Cu₂Al [P2₁/m] by PBEsol -> lowest optical phonon at the zone centre (negative if imaginary) 71.04 cm⁻¹
RbPtO₆I [P312], +1.6% equibiaxial strain in (11-20), other strain components zero by PBEsol -> lowest optical phonon at the zone centre (negative if imaginary) 59.39 cm⁻¹, mean electronic relative permittivity 4.175, long-wavelength refractive index (mean over directions) 2.043
Sc₂GaN₃ [Pmmm] by PBEsol -> lowest optical phonon at the zone centre (negative if imaginary) -82.30 cm⁻¹
Sr₂SiGeO₆ [P2₁], keeping the Ba₂SiGeO₆ lattice by PBEsol -> lowest optical phonon at the zone centre (negative if imaginary) 42.68 cm⁻¹, mean electronic relative permittivity 2.938, long-wavelength refractive index (mean over directions) 1.714